DFT results

| compound | symmetry | system | theory | result |
|---|---|---|---|---|
| potarite (HgPd) | P4/mmm, #123 | (001) in-plane biaxial strain of +4.5% | AM05 | density of states within about 0.2 eV of the Fermi level 0.399 states/eV per atom; mean Fermi velocity 7.954 10⁵ m/s; energy relative to the unstrained cell 16.75 meV/atom; mean in-plane stress, positive in tension 1.875 GPa |
| TiHfCN | P4/mmm | -1.6% uniaxial strain along [001] | DFT (r2SCAN) | density of states within about 0.2 eV of the Fermi level 0.289 states/eV per atom; mean Fermi velocity 6.797 10⁵ m/s; energy relative to the unstrained cell 5.255 meV/atom; uniaxial stress, positive in tension -9.935 GPa |
| Au$_2$NbZr | Amm2, #38 | - | DFT (r2SCAN) | density of states within about 0.2 eV of the Fermi level 1.057 states/eV per atom; mean Fermi velocity 2.891 10⁵ m/s |
| Cu$_2$Sb | P4/nmm, #129 | - | DFT-PBEsol | density of states within about 0.2 eV of the Fermi level 0.317 states/eV per atom |